Simulation summary

Q: What does PET-OMat-S (machine-learned potential) give for LiNbRhGa (F-43m)?
A: The formation energy is -0.50 eV/atom.

Task: estimate the BEEF-vdW result for HfAgCu (I4mm, no. 107).
Answer: formation energy 0.00 eV/atom

Q: What does PBEsol give for Sn5PbSiO8 (Imm2, no. 44)?
A: The formation energy is -1.60 eV/atom.

Q: What does SOGGA11 give for In4GaBSb6 (C222, no. 21) (remark: doubtful: it includes the strain energy of another functional's geometry)?
A: The formation energy is 0.19 eV/atom.

Q: What does SCAN+rVV10 give for ZrNbCO (P4/mmm, no. 123)?
A: The formation energy is -1.61 eV/atom.

Task: estimate the SevenNet-l3i5 (machine-learned potential) result for CsK2Br3 (Immm, no. 71).
Answer: formation energy -1.85 eV/atom

Q: What does WC give for ZrTi3Si4 (Pm)?
A: The formation energy is -0.86 eV/atom.

Task: estimate the PET-OMat-S (machine-learned potential) result for AgTlSSe (I212121, no. 24).
Answer: formation energy -0.18 eV/atom

Q: What does PBEsol give for CuAuZnPbSe4 (I-4, no. 82)?
A: The formation energy is -0.22 eV/atom.

Q: What does r²SCAN+rVV10 give for TiCu2Ge (P4/mmm, no. 123)?
A: The formation energy is -0.27 eV/atom.

Task: estimate the PBEsol result for SrEuPt2Ge6 (Amm2, no. 38).
Answer: formation energy -0.70 eV/atom

Q: What does optB88-vdW give for BaAlZn2 (Fm-3m) (remark: doubtful: it includes the strain energy of another functional's geometry)?
A: The formation energy is -0.14 eV/atom.

Task: estimate the PET-OMAD-S (machine-learned potential) result for CdInPTe (R3m, no. 160).
Answer: formation energy -0.23 eV/atom

Q: What does r²SCAN+SOC give for Pb4Cd2Se5Te (P-3m1, no. 164)?
A: The formation energy is -0.55 eV/atom.

Q: What does LDA give for Cd2Hg2SSe3 (P3m1, no. 156)?
A: The formation energy is -0.39 eV/atom.

Task: estimate the PBEsol result for KNaTeCl6 (P312, no. 149).
Answer: formation energy -1.26 eV/atom

Q: What does SevenNet-0 (machine-learned potential) give for CuAl2Se3I (Cm, no. 8)?
A: The formation energy is -0.73 eV/atom.

Task: estimate the optPBE-vdW result for Ba3Hf3Sb2P4 (P-1).
Answer: formation energy -1.03 eV/atom

Task: estimate the PET-OMAD-S (machine-learned potential) result for Au2TeS3 (Cc, no. 9).
Answer: formation energy 0.07 eV/atom

Q: What does vdW-DF3-opt1 give for ZrTiNb2N4 (Pmm2, no. 25) (remark: doubtful: it includes the strain energy of another functional's geometry)?
A: The formation energy is -1.66 eV/atom.

Q: What does LDA give for TiCo4Pt (F-43m, no. 216) (remark: doubtful: it includes the strain energy of another functional's geometry)?
A: The formation energy is -0.26 eV/atom.

Task: estimate the optPBE-vdW result for Cd2SnS2Se (P3m1, no. 156).
Answer: formation energy -0.57 eV/atom

Q: What does revTPSS give for InGa3P4 (P3m1, no. 156) (remark: doubtful: it includes the strain energy of another functional's geometry)?
A: The formation energy is -0.29 eV/atom.

Task: estimate the r²SCAN result for HfZr2TaN4 (P2/m, no. 10).
Answer: formation energy -1.70 eV/atom

Q: What does GAM give for Hf2PtS2Se4 (P3m1, no. 156) (remark: doubtful: it includes the strain energy of another functional's geometry)?
A: The formation energy is -0.63 eV/atom.

Q: What does OFR2 give for Ru2CuZn (P4mm, no. 99)?
A: The formation energy is 0.01 eV/atom.

Q: What does PBEsol give for Sb2GaP3 (R3)?
A: The formation energy is 0.16 eV/atom.

Q: What does MS0 give for Ag3SiF7 (Cm) (remark: doubtful: it includes the strain energy of another functional's geometry)?
A: The formation energy is -1.92 eV/atom.

Task: estimate the rVV10 result for Nb4TeS7 (P3m1).
Answer: formation energy -1.04 eV/atom

Q: What does r²SCAN give for TiTa3Zr2N6 (R32, no. 155)?
A: The formation energy is -1.56 eV/atom.

Q: What does HSE06 give for Hf2InN (R3m, no. 160) (remark: doubtful: it includes the strain energy of another functional's geometry)?
A: The formation energy is -1.06 eV/atom.

Task: estimate the LDA result for Fe6BSiGe (P-6) (remark: doubtful: it includes the strain energy of another functional's geometry).
Answer: formation energy -0.30 eV/atom